HSE06 ΔSCF on r²SCAN+rVV10 geometries gives an I atom (bonded to Hf, and to Ge of the surface; I-Hf 2.75 Å, I-surface Ge 2.90 Å) of intact adsorbed HfI4 on bare Ge(100) in the p(2×2) buckled-dimer reconstruction (surface coverage 0.78 nm⁻²) (remark: not checked against measurements) a core-level I 3d5/2 binding-energy shift (relative to I bonded to Hf in gaseous HfI4) of -1.00 eV.